| compound | case | method | remark | P 2p ΔBE (initial state, defective minus perfect crystal, 4-atom average at 2.5 Å from the defect center) [eV] | Ga 2p ΔBE (initial state, defective minus perfect crystal, 11-atom average at 3.9 Å from the defect center) [eV] |
|---|---|---|---|---|---|
| GaP | gallium-site antimony, charge state +2 | r2SCAN | such values missed their lab check, which had only other elements; one k-point can split like atoms by about 0.3 eV | 1.35 | 0.65 |